PET-MAD-S 1.6 (machine-learned potential) gives MgCd2HgSe4 in I-42m, No. 121 a heat of formation of -0.81 eV atom⁻¹.